optPBE-vdW predicts that a (110) film of Cr3Pd2 (about 8 Å thick, with V for the outermost Cr) has a near-Fermi-level density of states (DOS, window half-width ≈ 0.2 eV) of 0.980 states/eV per atom.
PBEsol predicts that the (010) surface of Ba2SiO2S2 in P21/m (15.1 Å film) has an E$_{vac}$ − E$_{CBM}$ of 2.3 eV.
r2SCAN+rVV10 gives a neutral F interstitial in SrCuNiF$_6$ in C2 (27-atom cell) a net μ$_{spin}$ per cell of 10 μB and a highest spin moment of any atom of 1.875 μB.
PBEsol gives the Fe$_5$Pt$_2$PdNi$_2$(110) surface in P4/mmm (7.4 Å film) a surface energy σ of 2.4 J/m².
PBEsol predicts that the (100) surface of RbKSb2S4 in C2 (19.0 Å film) has a surface energy σ of 0.2 J/m².
r²SCAN gives Sb on the Fe site in perovskite SrFeO$_3$ (1 in 7) a near-Fermi-level density of states (DOS, window half-width ≈ 0.4 eV) of 0.136 states/eV per atom, a degree of spin polarisation around E$_F$ of 23.35 %, a net μ$_{spin}$ per cell of 24.98 μB and a highest spin moment of any atom of 3.467 μB.
r²SCAN predicts that the Rb$_2$PtTe$_2$(100) surface in Immm (6.0 Å film) has a surface energy σ of 0.7 J/m².
HSE06 predicts that Li on the Pd site (site 1 of 3) in Ba$_4$Pd$_3$Cu in Pmm2 (1 in 12) has a near-Fermi-level density of states (DOS, window half-width ≈ 0.4 eV) of 0.452 states/eV per atom.